Simulation summary

1. bare Si(001) slab with the (2×1) reconstruction, band of the antisymmetric Si-H stretch of SiH3 bonded to Sn (one mode per cell) at the reacting site after the step SiH4(g) → SiH3* + H* (at the two atoms of one dimer (bare Si and bare Sn)), computational cell 2.4 nm² in area: r2SCAN+rVV10 (remark: not checked against measurements; this method's intensities are noisy on Si and Ge, and weak ones by twofold or more; the product may have lower forms) IR intensity per cell from the dynamic dipole normal to the surface 0.0 km/mol